Simulation summary

## wurtzite OZn [P63mc, #186], Li interstitial neighboring Ag incorporated on the Zn sublattice, in the q = 0 charge state
r²SCAN results
remark: such values missed their lab check, which had only other elements
Zn 2p BE(defective) − BE(pristine), initial state only, 3-atom mean for the lower-valued of 2 kinds of site at 2.9 Å from the defect centre: 0.24 eV
initial-state ΔEB(Zn 2p) w.r.t. perfect crystal (one atom at r = 2.9 Å from defect center, higher-valued of 2 site types at this r): 0.28 eV
initial-state Zn 2p BE shift vs. pristine bulk (one atom, 3.9 Å from defect center): 0.30 eV
initial-state Zn 2p BE shift vs. pristine bulk (one atom, 4.0 Å from defect center): 0.02 eV